Simulation summary

When a surface Al atom (bonded to H and 3 O; 0.7 Å above the adsorbate-free surface's top heavy atom) beside reacted SiH2I2 (split into SiH (on O), H (on Al) and 2 × I (on Al)) on bare α-Al2O3(0001) (coverage 0.73 per nm²) is calculated with r2SCAN ΔSCF on r2SCAN+rVV10 geometries (remark: its lab check passed, but had no case like this; its calibration, in a metal, may not carry over; other products may be lower), the BE(Al 2p3/2) relative to E_vac of the surface prior to adsorption (single-line experimental calibration) is 77.72 eV.
We ran HSE06 ΔSCF on r2SCAN+rVV10 geometries on a surface Al atom (bonded to 3 N, and to C of the adsorbate; 0.1 Å below the adsorbate-free surface's top heavy atom) beside intact adsorbed CO on clean (10-10)-oriented AlN surface (coverage 1.08 × 10¹⁴ cm⁻²) (remark: its lab check passed, but had no case like this; its calibration, in a metal, may not carry over) and found that its BE(Al 2p3/2) relative to E_vac of the surface prior to adsorption (single-line experimental calibration) is 78.06 eV.
When a surface Al atom (bonded to 6 Ni and 2 Al, and to Cl of the adsorbate; 0.2 Å above the adsorbate-free surface's top heavy atom; one of 4 alike) beside intact adsorbed MoCl5 on clean (110)-oriented NiAl surface (coverage 1.08 × 10¹⁴ cm⁻²) is calculated with RPBE ΔSCF on r2SCAN+rVV10 geometries (remark: its lab check passed, but had no case like this; may be in another magnetic state; its calibration, in a metal, may not carry over), the BE(Al 2p3/2) relative to the Fermi edge with single-line experimental calibration is 72.34 eV.